Crystal  Symmetry  Case  Method  Result
tetragonal NTaTi  P4/nmm  -  r2SCAN  density 10.63 g/cm³; mean distance to the nearest neighbour 2.218 Å; lattice constant a 3.065 Å; lattice constant c 8.078 Å; mean distance from the Ti site to its first shell of neighbours 2.263 Å
monoclinic HfMg2N4Zr  P2/m  -  HSE06  lattice constant a 5.435 Å; lattice constant b 3.193 Å; lattice constant c 5.530 Å; density 6.886 g/cm³; mean distance to the nearest neighbour 2.221 Å; β of the conventional cell 109.8 °
cubic MoSi  P2_13  -  r2SCAN  bulk modulus 224 GPa
In3Al2Sb3As2  Cm  at 1 GPa  SevenNet-0+D3(BJ) (machine-learned potential)  volume 29 Å³ per atom